Computed values

Crystal & Space group & Functional & Result \\
\hline
SnRbCl$_{3}$ & R3m & HSE06 & calculated lowest direct bandgap 5.18 eV \\
TiO(OH) & R3m & r²SCAN & volume per atom 9 Å^3/atom \\